Formula	Space group	Method	Bulk modulus [GPa]
Au5ZnSb	P4/mmm	DFT (r2SCAN)	114
PrMnGeO5	P-1	r2SCAN+U	130
NiOTe	P4/nmm	DFT (r2SCAN)	80
C5H4Br2CuN	P2_1/c	r2SCAN+rVV10	16
CaRhCuGe2	I-4m2	DFT (r2SCAN)	98
La2CrGa6	Fm-3m	DFT (r2SCAN)	71
antiperovskite Yb3SnO	-	DFT (r2SCAN)	70
Sc2Pd4GeSi	Amm2	DFT (r2SCAN)	147
V5W4	P-3m1	DFT (r2SCAN)	246
Nb4W3Rh	Pmmm	DFT (r2SCAN)	240
Mo5N6	P6_3/mcm	DFT (r2SCAN)	323
CaScS2	R-3m	DFT (r2SCAN)	82